1. Ga₂MgGeN₄ (I-42m, No. 121), at a temperature of 300 K: DFT (r2SCAN) lattice thermal conductivity 89 W/(m K), isotopically pure lattice thermal conductivity 97 W/(m K), lattice thermal conductivity in 100 nm grains 26 W/(m K), lattice thermal diffusivity 36 mm²/s, isochoric heat capacity 2.49 MJ/(m³ K), heat capacity weighted anharmonic linewidth percent of frequency 0.41
2. AlIn₃As₄ (P-43m, No. 215): DFT (r2SCAN) band gap's slope at 300 K (by thermal expansion) -0.08 meV/K, band gap's zero point shift (by thermal expansion) -22 meV, band gap's shift at 300 K (by thermal expansion) -32 meV
3. Rh₂ZrHfSb₂ (R3m, No. 160), at a temperature of 600 K: DFT (r2SCAN) cubic forces at classical thermal displacements percent of harmonic 18, four phonon percent of heat carrying phonons scattering 7, tunnelling percent of conductivity 1
4. InAlP2 (P-4m2): DFT (r2SCAN) highest polar longitudinal frequency 450 cm-1